DFT results

[r2SCAN meta-GGA] GaCuCaGe2 in I-4m2: unscreened Drude plasma energy = 3.54 eV, smallest eigenvalue of the unscreened plasma frequency tensor = 3.12 eV, energy of the lowest plasmon mode = 14.54 eV, total solar absorptance of an opaque surface = 45 %, VLT (10 nm film) = 16 %, width of the hyperbolic frequency range = 0.00 eV
[r2SCAN meta-GGA] Ru5Nb4Sc in P4/mmm: unscreened Drude plasma energy = 4.34 eV, smallest eigenvalue of the unscreened plasma frequency tensor = 2.82 eV, energy of the lowest plasmon mode = 11.14 eV, total solar absorptance of an opaque surface = 40 %, VLT (10 nm film) = 14 %, width of the hyperbolic frequency range = 0.00 eV
[r2SCAN meta-GGA] Ir2RhSc4 in R-3m: unscreened Drude plasma energy = 3.72 eV, smallest eigenvalue of the unscreened plasma frequency tensor = 3.60 eV, energy of the lowest plasmon mode = 11.65 eV, quasi-static Q_LSPR (−ε1/ε2) at 633 nm = 0.20, total solar absorptance of an opaque surface = 45 %, VLT (10 nm film) = 30 %
[r2SCAN meta-GGA] Ca2Ni12P7 in P-6: unscreened Drude plasma energy = 2.50 eV, smallest eigenvalue of the unscreened plasma frequency tensor = 1.83 eV, quasi-static Q_LSPR (−ε1/ε2) at 633 nm = 0.16, total solar absorptance of an opaque surface = 44 %, VLT (10 nm film) = 33 %, avg. Im ε_inter for λ from 800 to 2500 nm = 38
[r2SCAN meta-GGA] Y2CaS3 in Immm: unscreened Drude plasma energy = 5.18 eV, smallest eigenvalue of the unscreened plasma frequency tensor = 4.22 eV, energy of the lowest plasmon mode = 2.51 eV, width Δ(ħω) of the transparency band above the plasmon = 1.66 eV, quasi-static Q_LSPR (−ε1/ε2) at 633 nm = 2.8, total solar absorptance of an opaque surface = 34 %
[r2SCAN meta-GGA] NbTi2C2 in C2/c: unscreened Drude plasma energy = 3.81 eV, smallest eigenvalue of the unscreened plasma frequency tensor = 3.12 eV, energy of the lowest plasmon mode = 17.98 eV, total solar absorptance of an opaque surface = 48 %, VLT (10 nm film) = 28 %, width of the hyperbolic frequency range = 0.00 eV
[r2SCAN meta-GGA] Sn4IrRhCa2 in Amm2: unscreened Drude plasma energy = 4.02 eV, smallest eigenvalue of the unscreened plasma frequency tensor = 3.45 eV, energy of the lowest plasmon mode = 14.86 eV, total solar absorptance of an opaque surface = 47 %, VLT (10 nm film) = 32 %, width of the hyperbolic frequency range = 0.00 eV
[r2SCAN meta-GGA] SnAu4Sr5 in P4/mmm: unscreened Drude plasma energy = 4.66 eV, smallest eigenvalue of the unscreened plasma frequency tensor = 3.21 eV, energy of the lowest plasmon mode = 2.65 eV, width Δ(ħω) of the transparency band above the plasmon = 0.00 eV, quasi-static Q_LSPR (−ε1/ε2) at 633 nm = 1.0, total solar absorptance of an opaque surface = 37 %